[r2SCAN] N1 O5 Sc5 (C2/m, No. 12): lattice parameter a = 9.940 angstrom, unit cell dimension b = 4.353 angstrom, c = 6.235 angstrom
[r2SCAN] Al1 Ca1 Pd1 Si2 (I-4m2, No. 119), arsenic substitutional on silicon, 1/18 substitution: lattice parameter a = 4.096 angstrom, c = 10.52 angstrom, ⟨d⟩ from the doped site to its 5 NNs = 2.593 angstrom, volume change per atom = 0.547 %
[r2SCAN] S1 Zr1 (I41md, No. 109), bismuth substitutional on zirconium, 1/18 substitution: lattice parameter a = 3.474 angstrom, c = 12.10 angstrom, ⟨d⟩ from the doped site to its 6 NNs = 2.833 angstrom, volume change per atom = 2.038 %
[r2SCAN] Zr2VAl3 (R-3m), Zn substituting for Al, 1 in 12: lattice parameter a = 5.295 angstrom, c = 12.99 angstrom, ⟨d⟩ from the doped site to its 6 NNs = 2.635 angstrom, volume change per atom = -0.521 %
[r2SCAN+D3(BJ)] Hf1 Pt1 Te8 Zr2 (P3m1, No. 156), bismuth substitutional on tellurium (site 3 of 8), 1/32 substitution: lattice parameter a = 3.983 angstrom, c = 25.61 angstrom, ⟨d⟩ from the doped site to its 3 NNs = 3.001 angstrom, volume change per atom = -0.095 %
[r2SCAN] Al3 Cu1 Pt4 Sr2 (P-4m2, No. 115), nickel substitutional on copper, 1/4 substitution: lattice parameter a = 4.333 angstrom, c = 10.27 angstrom, ⟨d⟩ from the doped site to its 4 NNs = 2.540 angstrom, volume change per atom = -0.295 %
[PBEsol] InAsS (P21/m): lattice parameter a = 3.946 angstrom, unit cell dimension b = 3.835 angstrom, c = 8.417 angstrom
[r2SCAN] Si1 Sn1 (R3m, No. 160), antimony substitutional on tin (site 2 of 5), 6.67% Sb substitution: lattice parameter a = 4.282 angstrom, c = 51.72 angstrom, ⟨d⟩ from the doped site to its 4 NNs = 2.643 angstrom, volume change per atom = 0.492 %
[r2SCAN] In2 Ni6 Sb1 Sn1 (P-6m2, No. 187): lattice parameter a = 4.156 angstrom, c = 10.28 angstrom
[r2SCAN] zinc-blende GaN, antimony substitutional on gallium, 1/16 substitution: lattice parameter a = 4.551 angstrom, ⟨d⟩ from the doped site to its 4 NNs = 2.209 angstrom, volume change per atom = 3.616 %
[PBEsol] SrCu2O3 (Pmmn), H substituting for O (6-fold site), 1 in 24: lattice parameter a = 3.927 angstrom, unit cell dimension b = 11.34 angstrom, c = 3.501 angstrom, ⟨d⟩ from the doped site to its 2 NNs = 1.743 angstrom, volume change per atom = -0.114 %
[r2SCAN] Ba2 Bi1 Ca1 O6 (R-3, No. 148): lattice parameter a = 6.152 angstrom, c = 14.79 angstrom